| crystal | space group | functional | result |
|---|---|---|---|
| orthorhombic Co7Ge | Pmm2 | r²SCAN | nearest neighbours (Co–Co) 2.45 Å; nearest neighbours (Co–Ge) 2.48 Å |
| tetragonal In3LiAs2Se2 | P-4m2 | r²SCAN+rVV10 | nearest neighbours (Li–Se) 2.53 Å; nearest neighbours (In–As) 2.62 Å |
| hexagonal Sc4BiN2S | P-6m2 | r²SCAN | permittivity at 633 nm (ε1) -2.0; permittivity at 633 nm (ε2) 8.4 |
| orthorhombic IrFeCr2 | Immm | r²SCAN | unscreened plasma energy of free electrons 3.89 eV; least unscreened plasma energy over polarisations 2.61 eV; lowest plasmon 12.17 eV; sunlight absorbed by an opaque piece 38 %; daylight through a 10 nm film 13 %; width of hyperbolic range 0.00 eV |
| orthorhombic BeNa2Si2O6 | Fdd2 | r²SCAN | nearest neighbours (Si–O) 1.59 Å; nearest neighbours (Be–O) 1.62 Å; nearest neighbours (Na–O) 2.25 Å |
| monoclinic ZrPbO3 | Cm | HSE06 | calculated band gap 3.66 eV |
| orthorhombic AlFeHf | Amm2 | r²SCAN | largest spin moment within a sphere 2.42 μB |
| hexagonal MoW3Se2S6 | P-6m2 | r²SCAN + spin-orbit coupling | valence spin splitting 420 meV; conduction spin splitting 3 meV |
| CoPtSn4 | P4/mmm | r²SCAN | volume 20.9 Å³ per atom |
| orthorhombic Pd5RhHf2 | Pbam | r²SCAN | states at Fermi level with spin-orbit coupling 0.42 per eV per atom |
| monoclinic Tc2NiO8 | C2/m | HSE06 | calculated band gap 3.98 eV |
| cubic MnZnRb2Cl6 | Fm-3m | r²SCAN+U+rVV10 shifted to the HSE06 gap | refractive index at long wavelengths 1.79; electronic permittivity 3.20; refractive index at 589 nm 1.82; Abbe number 35; onset of direct absorption at 1 per μm 4.74 eV; calculated onset above band gap 1.28 eV |